formula	case	method	remark	result
CH3CH2CH2CH2* dissociation to CH3CH2CHCH2* + H* at the (10-15) surface of ruthenium	-	optB88-vdW//rev-vdW-DF2	not checked against measurements	reaction energy (each species adsorbed separately) -0.61 eV
bare W(110) slab	reaction HfCl4 → HfCl3* + Cl* at a full inhibitor layer of 1,2,4-triazole (bound by triazole → C2H3N3*; 2.7 per nm²), less one molecule per cell,, cell footprint 1.48 nm²	r²SCAN+rVV10	not checked against measurements	reaction energy (from the separated reactants to the adsorbed products) -3.28 eV
otherwise H-covered (11-20) surface of 4H-SiC	reaction H(g) + SiH3* → SiH2* + H2(g) (abstraction by a radical) at a surface Si atom, H adsorbed on a neighbouring C atom, 1.07 nm² slab cell	RPBE//r²SCAN+rVV10	not checked against measurements	reaction energy (from the separated reactants to the separated products) -0.92 eV
cyclo[CH(O)CHCHCHCHCH]_ad + O_ad → cyclo[CCHCH(O)CHCHCH]_ad + OH_ad on the (321) surface of Mo	-	optB88-vdW//rev-vdW-DF2	not checked against measurements	reaction energy (each species adsorbed separately) 0.79 eV
methylated amorphous SiO2 (a model of SiOCH), with 2.8 Si-CH3 and 1.4 OH per nm²	reaction O-H* + Ru(dmbd)(CO)3 → O-Ru(CO)3(dmbd·H)* (Ru(dmbd)(CO)3 = tricarbonyl(2,3-dimethylbutadiene)ruthenium), 1.45 nm² cell	optB88-vdW//r²SCAN+rVV10	not checked against measurements; one patch of a glass that a learned potential made; the slab may have a lower form	reaction energy (from the separated reactants to the adsorbed products) -0.91 eV
CHCHCHCHCHO* + O* -> CHCHCHCHCO* + OH* on Rh (111)	-	optB88-vdW//rev-vdW-DF2	not checked against measurements	reaction energy (each species adsorbed separately) -0.10 eV
NH2CH2CH2N(a) → NHCH2CH2N(a) + H(a) on NiAl(110)-Al/Ni	-	rev-vdW-DF2	not checked against measurements	reaction energy (each species adsorbed separately) 0.08 eV
conversion of Ni(CH3C(O)CHC(CH2)O)(acac)* to Ni(acac)* plus CH3C(O)CHC(CH2)O* on a NiSi(111) slab with a mixed Ni/Si top layer	acac: acetylacetonate	r²SCAN+rVV10//rev-vdW-DF2	this method puts whole depositions too far uphill; close to its periodic image, so may depend on the cell's size	reaction energy (each species adsorbed separately) -1.11 eV